adatom of phosphorus on the ZrSi2(021) surface terminated by silicon atoms, a, b, c with c < a < b, 1.6 atoms of P per nm², most favourable site by rev-vdW-DF2 -> Δr_max (host atoms) 0.09 Å, elastic strain energy stored in the host lattice 0.05 eV
interstitial N atom in the subsurface layers of the Si/Ti-terminated Ti5Si3(0001) slab, N coverage 4.2 atoms/nm² (2 per cell), most weakly bound atom at its most stable subsurface site within 2.15 Å of the surface, the rest staying adsorbed by rev-vdW-DF2 -> Δr_max of the host atoms (due to all N in the cell) 0.22 Å, total host strain energy E_strain from all N atoms in the cell 0.42 eV
interstitial F atom beneath the RuAl(100) surface with Al termination, F coverage 9.8 atoms/nm² (7 per cell), most weakly bound atom at its most stable subsurface site within 2.15 Å of the surface, the rest staying adsorbed by rev-vdW-DF2 -> Δr_max of the host atoms (due to all F in the cell) 1.71 Å, total host strain energy E_strain from all F atoms in the cell 3.43 eV
transition state for P penetration into the Rh(111) surface, areal density 1.8 P nm⁻², hop between the lowest-energy on-surface site and the lowest-energy site 2.15–4.3 Å beneath the surface by rev-vdW-DF2 (remark: the saddle leads to a state with a displaced host atom) -> Δr_max (host atoms) 1.93 Å, elastic strain energy stored in the host lattice 4.92 eV